DFT results

When the reaction O-[C4H12NSi]* + Mo(NtBu)2(NMe2)2 → O-Mo(NtBu)2(NMe2)* + [C4H12NSi]NMe2 (Mo(NtBu)2(NMe2)2 = bis(tert-butylimido)bis(dimethylamido)molybdenum) at a full inhibitor layer of bis(dimethylamino)dimethylsilane (bound by SiMe2(NMe2)2 + H* → SiC4H12N* + C2H7N; 2.1 per nm²), less one molecule per cell, on amorphous SiO₂ film surface with an areal OH density of 4.1/nm² (A = 1.45 nm², P = 10 Pa) is calculated with transition-state theory on r2SCAN+rVV10 (remark: not checked against measurements; one patch of a glass that a learned potential made; the reference layer relaxed to a lower form; the slab has a lower form; with estimated vibrations), the log10 of the site-normalized net reaction rate in s⁻¹ at 150 °C, with competing channels neglected is -17.7, the log10 of the site-normalized net reaction rate in s⁻¹ at 250 °C, with competing channels neglected is -15.8 and the log10 of the site-normalized net reaction rate in s⁻¹ at 350 °C, with competing channels neglected is -14.6.